compound; space group; functional; energy of formation [eV per atom]
Sc3In4Si2; P-62m; r²SCAN+SOC; -0.32